We ran DFT (r2SCAN) on polar orthorhombic (Pca21) HfO2 with Y on 12.5% of the cation sites and Mo on 6.25% of the cation sites (zero stress, single Hf26Y4Mo2O64 SQS, single domain, axis 1 ∥ long axis, axis 3 ∥ P (fluorite reference)) (remark: not checked against measurements) and found that its e33 is -1.60 C m⁻², its e31 is -2.45 C m⁻², its e32 is -1.64 C m⁻², its e15 is -0.38 C m⁻² and its e24 is 0.58 C m⁻².

We ran r2SCAN+rVV10 on polar orthorhombic (Pca21) Hf0.75Zr0.25O2 with Y on 12.5% of the cation sites and compensating vacancies on 3.12% of the O sites (stress-free, one quasi-random Hf21Zr7Y4O62 cell, single domain, axis 1 the long one and 3 along the polarization as counted from fluorite) (remark: not checked against measurements) and found that its e33 is -0.73 C m⁻², its e31 is -0.11 C m⁻², its e32 is -1.07 C m⁻², its e15 is 0.21 C m⁻² and its e24 is 0.69 C m⁻².

We ran DFT (r2SCAN) on polar orthorhombic (Pca21) Hf0.75Zr0.25O2 with Ga on 12.5% of the cation sites and compensating vacancies on 3.12% of the O sites (zero stress, single Hf21Zr7Ga4O62 SQS, single domain, axis 1 ∥ long axis, axis 3 ∥ P (fluorite reference)) (remark: not checked against measurements; the polar phase is strongly distorted) and found that its e33 is -1.30 C m⁻², its e31 is -1.70 C m⁻², its e32 is -1.40 C m⁻², its e15 is -0.20 C m⁻² and its e24 is 0.55 C m⁻².

When polar orthorhombic (Pca21) HfO2 with Si on 6.25% of the cation sites and Ti on 6.25% of the cation sites (stress-free, one quasi-random Hf28Si2Ti2O64 cell, single domain, axis 1 the long one and 3 along the polarization as counted from fluorite) is calculated with DFT (r2SCAN) (remark: not checked against measurements; the polar phase is strongly distorted), the e33 is -2.97 C m⁻², the e31 is -3.56 C m⁻², the e32 is -1.24 C m⁻², the e15 is -0.45 C m⁻² and the e24 is 0.56 C m⁻².